DFT results

Ti2NiF9 [P-3m1, No. 164] by GGA-PBEsol => formation energy -2.96 eV/atom
Zr2TaVGe2 [Immm, No. 71] by GGA-PBEsol => formation energy -0.73 eV/atom